Simulation summary

cubic Sc₄Co₇Ge₆ (Im-3m) (under uniaxial strain of -0.8% in the [111] direction) was studied in r2SCAN meta-GGA, where its density of states within about 0.4 eV of the Fermi level equals 0.543 states/eV per atom, its energy relative to the unstrained cell equals 0.773 meV/atom and its uniaxial stress, positive in tension equals -2.224 GPa.

Within DFT-LDA, InAlSb2 (Cm) (+1% uniaxial strain along [010]) is found to have a density of states within about 0.4 eV of the Fermi level of 0.527 states/eV per atom.

orthorhombic NbWO₄ (Pmn2₁) was studied in r2SCAN meta-GGA, where its density of states within about 0.4 eV of the Fermi level equals 0.405 states/eV per atom.

Within DFT (PBEsol), antiperovskite Mn₃GaC (ferromagnetic configuration) is found to have a density of states within about 0.4 eV of the Fermi level of 0.869 states/eV per atom, a spin polarisation near the Fermi level of -28.06 % and a largest spin moment on one atom of 1.336 μB. As measured, Mn3GaC (cubic, Pm-3m) has an ordered moment of 1.8 μB (for Mn, 4.2 K).

Within DFT (PBE), orthorhombic Pt₁₀In₂CS (Pmmm) is found to have a density of states within about 0.4 eV of the Fermi level of 0.394 states/eV per atom.

Within DFT-LDA, rhombohedral Zr₃TiZn₈ (R3m) is found to have a density of states within about 0.4 eV of the Fermi level of 1.013 states/eV per atom.

CoCuTe4 (P21/c) (-1.5% biaxial strain in the (001) plane) was studied in DFT-LDA, where its density of states within about 0.4 eV of the Fermi level equals 0.419 states/eV per atom, its energy relative to the unstrained cell equals 6.164 meV/atom and its mean in-plane stress, positive in tension equals -3.199 GPa.

orthorhombic MnNF (Pmn2₁) (under uniaxial strain of +2% in the [001] direction) was studied in DFT (PBEsol), where its density of states within about 0.4 eV of the Fermi level equals 0.550 states/eV per atom, its spin polarisation near the Fermi level equals -34.25 %, its largest spin moment on one atom equals 2.906 μB, its energy relative to the unstrained cell equals 0.807 meV/atom and its uniaxial stress, positive in tension equals 1.381 GPa.

Within rev-vdW-DF2, monoclinic As₂I₂F₁₁ (C2) is found to have a density of states within about 0.4 eV of the Fermi level of 0.171 states/eV per atom.

Within DFT (PBE), WVO4 (Cmmm) (spins ferromagnetic) is found to have a density of states within about 0.4 eV of the Fermi level of 0.480 states/eV per atom, a spin polarisation near the Fermi level of 50.02 % and a largest spin moment on one atom of 1.674 μB.

hexagonal Ca₃TiCP₂ (P-6m2) was studied in DFT (PBE), where its density of states within about 0.4 eV of the Fermi level equals 0.620 states/eV per atom and its largest spin moment on one atom equals 0.510 μB.

Within DFT-LDA, orthorhombic CdSn₅Se₆ (Cmm2) is found to have a density of states within about 0.4 eV of the Fermi level of 0.185 states/eV per atom.